First-principles data

With PET-MAD-S 1.6 (machine-learned potential), we obtain for trigonal LaAlWO6 (lanthanum aluminum tungsten oxide) in P312, #149 a lowest zone-center optical phonon frequency (negative if imaginary) of 101.3 1/cm. Calculations on trigonal ZrNbMoN3 (zirconium niobium molybdenum nitride) in P-3m1, #164 with vdW-DF yield a near-Fermi-level density of states (DOS, window half-width ≈ 0.4 eV) of 0.420 states/eV per atom. Calculations on tetragonal Mn3PtP (manganese platinum phosphide) in P-4m2, #115 with rev-vdW-DF2 (remark: doubtful: it includes the strain energy of another functional's geometry) yield an E_f of 0.13 eV/atom. Calculations on tetragonal LiAgGa2Te4 (lithium silver gallium telluride) in I-4, #82 (+1.2% uniaxial deformation along [110]) with r²SCAN yield an E_strained − E_unstrained of 0.541 meV atom⁻¹ and a uniaxial tensile stress (negative in compression) of 0.474 GPa. Calculations on tetragonal CsCaH2F in P4/mmm, #123 with GGA-PBEsol yield a bulk modulus K of 32 GPa. Calculations on trigonal BaCaAu2P2 (barium calcium gold phosphide) in P-3m1, #164 with GGA-PBEsol yield a VRH shear modulus G of 38.83 GPa, a Young's modulus (Voigt–Reuss–Hill average) of 98.72 GPa, an elastic constant C11 of 154.5 GPa, an elastic constant C12 of 51.52 GPa, an elastic constant C13 of 45.27 GPa and an elastic constant C33 of 84.30 GPa. With LAK, we obtain for monoclinic Zr6C5 (zirconium carbide) in C2/m, #12 (lattice parameters set to Ti6C5 values) a calculated E_gap of 0.00 eV. Calculations on HfVS2Se2 in P2/m with optB88-vdW+SOC yield a calculated E_gap of 0.00 eV. With r²SCAN, we obtain for orthorhombic Pt-Pd compound PtPd in Pmmn, #59 a bulk modulus K of 229 GPa. With r²SCAN-L, we obtain for tetragonal ZrS (zirconium sulfide) in P4/nmm, #129 a near-Fermi-level density of states (DOS, window half-width ≈ 0.2 eV) of 0.678 states/eV per atom and an average Fermi velocity of 4.521 10⁵ m/s. Calculations on cubic VFeSb (+1% uniaxial deformation along [001]) with PBEsol0 yield a calculated smallest direct gap of 2.762 eV. With EAM (force field), we obtain for hexagonal W-Ni compound WNi2 in P6/mmm, #191 (remark: without LO-TO splitting) a maximum zone-center phonon frequency (no LO-TO splitting) of 277 1/cm. Calculations on LiNbO3-type MgTiO3 in R3c with rigid-ion Morse (force field) yield a VRH shear modulus G of 103.7 GPa, a Young's modulus (Voigt–Reuss–Hill average) of 264.3 GPa, an elastic constant C11 of 344.7 GPa, an elastic constant C12 of 127.0 GPa, an elastic constant C13 of 119.3 GPa and an elastic constant C33 of 333.1 GPa. With r²SCAN+rVV10, we obtain for CrNi2Pd in P4/mmm an atomic volume of 12.2 Å³ per atom. With MACE-MPA-0+D3(BJ) (machine-learned potential), we obtain for tetragonal K5AuO2Te in P4/mmm, #123 a VRH shear modulus G of 10.86 GPa, a Young's modulus (Voigt–Reuss–Hill average) of 28.31 GPa, an elastic constant C11 of 43.43 GPa, an elastic constant C12 of 9.27 GPa, an elastic constant C13 of 14.21 GPa and an elastic constant C33 of 56.49 GPa. Calculations on trigonal RbAg3Te2 (rubidium silver telluride) in P-3m1, #164 (+1.6% (0001) biaxial strain, out-of-plane dimension fixed) with rMS-RPBEl yield an E_strained − E_unstrained of 1.186 meV atom⁻¹ and an average in-plane stress (tensile positive) of 0.318 GPa. With GGA-PBEsol, we obtain for CaYAg2Ga4 in Amm2 an atomic volume of 19.0 Å³ per atom. With HSE, we obtain for LaPtAl3 in I4mm (on the lattice of SrPtAl3) a near-Fermi-level density of states (DOS, window half-width ≈ 0.2 eV) of 0.397 states/eV per atom. Calculations on cubic Ru-Cu-Ti compound RuCuTi2 in Fm-3m, #225 with DFT-LDA yield a near-Fermi-level density of states (DOS, window half-width ≈ 0.2 eV) of 0.792 states/eV per atom, an average Fermi velocity of 3.261 10⁵ m/s, a VRH shear modulus G of 41.02 GPa, a Young's modulus (Voigt–Reuss–Hill average) of 115.2 GPa, an elastic constant C11 of 219.5 GPa and an elastic constant C12 of 191.7 GPa. Calculations on tetragonal SrAl2S4 (strontium aluminum sulfide) in I422, #97 ((110) in-plane biaxial strain of +1.6%) with r²SCAN+D3(BJ) yield an E_strained − E_unstrained of 3.803 meV atom⁻¹ and an average in-plane stress (tensile positive) of 1.611 GPa. With GGA-PBEsol, we obtain for tetragonal AlBAs2 in P-4m2, #115 ((001) in-plane biaxial strain of -0.5%) an atomic volume of 17.9 Å³ per atom. With PET-OMAD-S (machine-learned potential), we obtain for monoclinic Cu-Al compound CuAl3 in C2/c, #15 an E_f of -0.04 eV/atom. With DFT-LDA, we obtain for tetragonal BaBe2As2 (barium beryllium arsenide) in I4/mmm, #139 (remark: doubtful: it includes the strain energy of another functional's geometry) an E_f of -0.65 eV/atom. Calculations on trigonal NaAgCdS2 (sodium silver cadmium sulfide) in P3m1, #156 with GGA-PBEsol (remark: without LO-TO splitting) yield a maximum zone-center phonon frequency (no LO-TO splitting) of 238 1/cm.